Simulation summary

[PET-OMat-S (machine-learned potential)] Sc3RuGa2Zn3 (P-62m): ΔEf = -0.44 eV per atom
[DFT (PBEsol)] Cs6TaNbTe8 (P-43m, no. 215): ΔEf = -0.76 eV per atom
[WC] Mg3HgZn2S6 (P1, no. 1), P1-ordered, unlike-pair fraction 47% (remark: doubtful: it includes the strain energy of another functional's geometry): ΔEf = -1.13 eV per atom
[DFT (PBEsol)] CaBiF6 (P-3): ΔEf = -2.60 eV per atom
[SCAN] MgIn2O4 (magnesium indium oxide) (Cmce, no. 64): ΔEf = -2.05 eV per atom
[SCAN] KRhGeS4 (Imma, no. 74) (remark: doubtful: it includes the strain energy of another functional's geometry): ΔEf = -0.58 eV per atom
[DFT (PBEsol)] Mg4Pt2GaGe (P-6m2, no. 187): ΔEf = -0.63 eV per atom
[SevenNet-l3i5 (machine-learned potential)] BaGa2Al2O7 (R32): ΔEf = -2.30 eV per atom
[optB88-vdW] Hf5AlRh4 (P4/mmm, no. 123) (remark: doubtful: it includes the strain energy of another functional's geometry): ΔEf = -0.74 eV per atom
[MS0] LiTmNiSn (F-43m, no. 216): ΔEf = -0.52 eV per atom
[DFT (PBEsol)] NpIr2 (R-3m, no. 166): ΔEf = -0.28 eV per atom
[WC] Zr3VIn2C2 (P3m1, no. 156) (remark: doubtful: it includes the strain energy of another functional's geometry): ΔEf = -0.67 eV per atom
[optB88-vdW] RbKCdTe (F-43m, no. 216): ΔEf = -0.80 eV per atom
[DFT (PBEsol)] Ca2RuRhO6 (C2/m, no. 12): ΔEf = -1.86 eV per atom
[hybrid DFT (HSE06)] Hf3Co2Cu3 (P-62m, no. 189) (remark: doubtful: it includes the strain energy of another functional's geometry): ΔEf = -0.09 eV per atom
[DFT (r2SCAN)] Hf3AuN (Pm-3m, no. 221): ΔEf = -1.00 eV per atom